First-principles data

## Cu2HgSnS4 (I-42m)
PBEsol+D3(BJ) results
formation energy: -0.4 eV/atom

## SnS2 (Pa-3)
GGA-PBEsol results
formation energy: -0.2 eV/atom
expt.: SnS2 (berndtite, P-3m1): formation enthalpy -40 kcal/mol